Calculated properties

DFT-r2SCAN run on α-GaN, Ru_Ga, M_tot = 0 μ_B at q = +1, M_tot = 1 μ_B at q = 0 (remark: such barriers missed their lab check, and real ones can be far lower) finished: classical electron-capture energy barrier from the crossing of the configuration-coordinate curves, initial charge +1 = 0.02 eV, electron capture barrier from Marcus theory (initial charge state +1) = 0.02 eV, classical thermal barrier for hole capture from the 1D configuration-coordinate model, starting charge state 0 = 0.91 eV, activation barrier for capture of a hole at charge 0, Marcus model = 0.87 eV
r2SCAN+rVV10 run on amorphous Si₃N₄ film surface with NH₂ and NH site densities of 4.3 and 4.3 nm⁻², respectively, tricarbonyl(1,3-cyclohexadiene)ruthenium adsorbed on a full inhibitor layer of acetylacetone (enol) (bound by Hacac + NH2* → C5H7O2* + NH3; 3.4 per nm²), surface cell area 1.16 nm² (remark: not checked against measurements; one patch of a glass that a learned potential made; the slab has a lower form) finished: molecular E_ads, negative for exothermic adsorption = -0.62 eV
harmonic transition-state theory on r2SCAN+rVV10//rev-vdW-DF2 run on CH₃CHCH₂(a) → CH₂CHCH₂(a) + H(a) on CoSi₂(110)-Co/Si (remark: the same calculation in rev-vdW-DF2 missed its lab check on barriers) finished: log10 kf(200 °C) in s⁻¹ = 5.8, log10 kf(300 °C) in s⁻¹ = 7.0, log10 kf(400 °C) in s⁻¹ = 7.9, log10 of the reverse reaction rate per site in s⁻¹ at unit coverages and 300 °C = 8.2, common logarithm of the reaction probability per molecule striking the surface from the gas at 300 °C = 0.0
r2SCAN ΔSCF on r2SCAN+rVV10 geometries run on clean RuAl(110) slab, surface Ru atom (bonded to 6 Al and 4 Ru, and to 2 C and Ni of the adsorbate; 0.2 Å above the adsorbate-free surface's top heavy atom; one of 2 alike) beside intact adsorbed NiCp2, at a coverage of 1.00/nm² (remark: its lab check passed, but had no case like this; partly dissociated, with a bond stretched by over 18%; its calibration, in a metal, may not carry over) finished: Ru 3d5/2 binding energy (referenced to the Fermi level, calibrated to one measured line) = 279.06 eV
PBE0-D3(BJ) run on gas-phase reaction WCp2H2 → WCp2H + H finished: R(W-H_LG) in the reactant, LG = leaving group = 1.693 Å, Wiberg-Mayer bond order to the leaving group (total) = 0.76, reciprocal of the compliance constant of the bond that breaks = 229 N/m, Σq_Bader over the atoms of the leaving ligand, reactant state = -0.31 e, electronic bond dissociation energy without fragment relaxation = 328 kJ mol⁻¹
r2SCAN+rVV10 run on antipolar orthorhombic (Pbca) Hf0.5Zr0.5O2 with Sc on 6.25% of the cation sites and F on 3.12% of the anion sites, stress-free, one quasi-random Hf15Zr15Sc2O62F2 cell finished: effective CN of Sc = 7.0, average bond length of Sc = 2.152 Å, effective CN of Hf = 6.8, average bond length of Hf = 2.132 Å, effective CN of Zr = 6.8, average bond length of Zr = 2.147 Å
DFT-HSE06 run on w-Al₀.₇₅Sc₀.₂₅N:Lu with Lu at 8.33% of cation sites, cell and ions relaxed to zero stress, single Al₃₂Sc₁₂Lu₄N₄₈ SQS cell (remark: not checked against measurements) finished: unit-cell parameter a = 3.278 Å, c-axis lattice constant = 5.020 Å
LAK on r2SCAN geometries run on amorphous InGaZnO₄ cooled from the melt at 3 K/ps, O atom (neighbours Ga at 1.79 Å (which has 3 O), In at 2.08 Å (6 O), Zn at 2.30 Å (5 O); 3.08 Å from the defect) at an O vacancy (charge +1; the missing O was bonded to 2 In, 1 Ga and 1 Zn; nearest metals Ga at 1.6 Å, Zn at 2.0 Å, In at 2.1 Å, In at 2.5 Å and Zn at 3.3 Å) (remark: not checked against measurements; a learned potential made the glass; this form is never the stable one in HSE06) finished: isotropic hyperfine interaction constant of the ¹⁷O nucleus = -13.5 MHz, ¹⁷O hyperfine coupling Axx (smallest-magnitude principal value) = 0.2 MHz, ¹⁷O hyperfine tensor eigenvalue of second-largest magnitude = -0.3 MHz, principal ¹⁷O HFCC (largest in magnitude) = -40.5 MHz
r2SCAN+rVV10 run on a free-standing (101) film of 4 cation layers cut from anatase (I41/amd) TiO2, 2×1 cell, with 4 HF taken up on each face per 39 Å² cell (remark: not checked against measurements; some molecules are loosely bound and turn easily; sensitive to the arrangement of H; the k-mesh can miss a band edge) finished: ionization energy (IE) on the side with the higher vacuum energy = 8.85 eV, ionisation energy on the lower-vacuum-level side = 8.38 eV, electron affinity Eea of the termination with the higher vacuum energy = 6.03 eV, lower-vacuum-level-side electron affinity = 5.57 eV, theoretical E_gap (counting any surface states) = 2.81 eV
r2SCAN+rVV10 run on perovskite polymorph of SrTiO₃, epitaxial (001) film fully strained on LaNiO₃, I4cm phase (remark: not checked against measurements) finished: average Sr bond length = 2.693 Å, shortest Sr bond length = 2.546 Å, effective coordination number (ECN) of strontium = 10.9, greatest distance of any Sr atom from its ideal site = 0.07 Å, average Ti bond length = 1.929 Å, shortest Ti bond length = 1.875 Å
r2SCAN with semicore states run on amorphous 3:1:1 indium-gallium-zinc oxide, O atom (bonded to 1 In and 3 Zn at 1.92 to 2.15 Å), non-defective cell, melt-quench realization 1 (remark: such values missed their lab check; a learned potential made the glass) finished: ¹⁷O NMR quadrupolar coupling parameter C_Q = -3.44 MHz
DFT-r2SCAN run on cubic ZrC (space group #225), vacancy-assisted ruthenium migration, substitutional on the Zr site, paired with V_Zr finished: QB(Ru, TS) from Bader charge analysis = 0.35 e, magnetic moment of Ru at the transition state = 0.0 Bohr magnetons, transition-state relaxation volume = 0.5 Å^3, shortest Ru–C separation in the transition-state geometry = 2.02 Å